Calculated properties

## MgAl2SnN4 [I-4, tetragonal], point defect H_{i}
r²SCAN results
Eb of one added H atom: -1.93 eV
lattice volume expansion due to a single hydrogen interstitial: 7.2 Å3
change in the cell's net magnetic moment due to a single hydrogen interstitial: 1 μ_B

## Y2Mg7 [R3m, rhombohedral], point defect H_{i}
r²SCAN results
remark: in a cell of 18 atoms
Eb of one added H atom: 1.14 eV
lattice volume expansion due to a single hydrogen interstitial: 1.0 Å3

## GaAl2P3 [Cc, monoclinic], point defect H_{i}
r²SCAN results
Eb of one added H atom: -1.96 eV
lattice volume expansion due to a single hydrogen interstitial: 10.2 Å3
change in the cell's net magnetic moment due to a single hydrogen interstitial: 1 μ_B

## ZnInSbTe [Pmn21, orthorhombic], point defect H_{i}
r²SCAN+rVV10 results
Eb of one added H atom: -1.58 eV
lattice volume expansion due to a single hydrogen interstitial: 3.3 Å3
change in the cell's net magnetic moment due to a single hydrogen interstitial: 0.97 μ_B

## CoRhGa2 [Fm-3m, cubic], point defect H_{i}
r²SCAN results
Eb of one added H atom: -1.03 eV
lattice volume expansion due to a single hydrogen interstitial: 4.8 Å3
change in the cell's net magnetic moment due to a single hydrogen interstitial: 0.05 μ_B

## Rh2SnSb2 [P63/mmc], interstitial H
r²SCAN+rVV10 results
Eb of one added H atom: -0.40 eV
lattice volume expansion due to a single hydrogen interstitial: 7.3 Å3
change in the cell's net magnetic moment due to a single hydrogen interstitial: 0.00 μ_B

## OsBeSi [Pnma, orthorhombic], point defect H_{i}
r²SCAN results
Eb of one added H atom: -1.53 eV
lattice volume expansion due to a single hydrogen interstitial: 3.6 Å3
change in the cell's net magnetic moment due to a single hydrogen interstitial: 0.00 μ_B

## Ti2V4C5 [C2/m, monoclinic], point defect H_{i}
r²SCAN results
Eb of one added H atom: 0.78 eV
lattice volume expansion due to a single hydrogen interstitial: 0.1 Å3
change in the cell's net magnetic moment due to a single hydrogen interstitial: 0.00 μ_B

## Rh4Sb3Te5 [R3], interstitial H
r²SCAN results
Eb of one added H atom: -0.73 eV
lattice volume expansion due to a single hydrogen interstitial: 3.1 Å3
change in the cell's net magnetic moment due to a single hydrogen interstitial: 0.00 μ_B

## Pr2PdSn6 [Cmmm, orthorhombic], point defect H_{i}
r²SCAN results
remark: in a cell of 18 atoms
Eb of one added H atom: -0.30 eV
lattice volume expansion due to a single hydrogen interstitial: 1.7 Å3

## ScV5C5 [P2/m, monoclinic], point defect H_{i}
r²SCAN results
Eb of one added H atom: 1.25 eV
lattice volume expansion due to a single hydrogen interstitial: 0.4 Å3
change in the cell's net magnetic moment due to a single hydrogen interstitial: 0.00 μ_B

## Tm2YCo [Pnma, orthorhombic], point defect H_{i}
r²SCAN results
remark: 4f moments left out
Eb of one added H atom: 1.00 eV
lattice volume expansion due to a single hydrogen interstitial: 7.3 Å3
change in the cell's net magnetic moment due to a single hydrogen interstitial: 0.19 μ_B

## HfTiN2 [P63/mmc, hexagonal], point defect H_{i}
r²SCAN results
Eb of one added H atom: -1.07 eV
lattice volume expansion due to a single hydrogen interstitial: 2.3 Å3
change in the cell's net magnetic moment due to a single hydrogen interstitial: 0.00 μ_B

## Fe2MnSn [Cmcm, orthorhombic], point defect H_{i}
r²SCAN results
remark: in a cell of 16 atoms
Eb of one added H atom: 0.11 eV
lattice volume expansion due to a single hydrogen interstitial: 0.2 Å3

## TaRu3C [Pm-3m, cubic], point defect H_{i}
r²SCAN results
Eb of one added H atom: -0.40 eV
lattice volume expansion due to a single hydrogen interstitial: 6.2 Å3
change in the cell's net magnetic moment due to a single hydrogen interstitial: 0.00 μ_B

## SrNi4B [Pnma, orthorhombic], point defect H_{i}
r²SCAN results
Eb of one added H atom: 0.37 eV
lattice volume expansion due to a single hydrogen interstitial: 3.6 Å3
change in the cell's net magnetic moment due to a single hydrogen interstitial: 0.00 μ_B